beta-gallium(III) oxide in C2/m, carbon interstitial defect (Cᵢ), net magnetization 0 μB (q = +4), 1 μB (q = +3) | DD-r2SCAN (remark: one charge is never the lowest (negative U); from an extrapolated curve; such barriers missed their lab check, and real ones can be far lower) | classical electron trapping barrier from configuration-coordinate potential energy curves, defect charge +4 before capture 0.01 eV | Eb (Marcus), electron capture, q = +4 0.00 eV